DFT results

PBEsol gives EuMg5 (space group P6/mmm) an energy of formation of -0.04 eV per atom.